compound	space group	case	theory	remark	total magnetization of the cell [Bohr magnetons]	largest local magnetic moment (spin contribution) [Bohr magnetons]
La2C2N4O	#15	phosphorus dopant on an oxygen site, substituted fraction x = 1/6	DFT (PBEsol)	-	1	0.469
H6AlO4I	#15	mercury dopant on an aluminum site, substituted fraction x = 1/4	PBEsol+D3(BJ)	-	0.999	0.211
LiCaAlN2	P21/c	Bi substituting for Ca, 1 in 8	optPBE-vdW	-	0.997	0.214
Sc3In2Ga2N7	R3m	Si substituting for N (site 3 of 7), 14.3% Si	HSE06 hybrid DFT	doubtful	0.000	0.000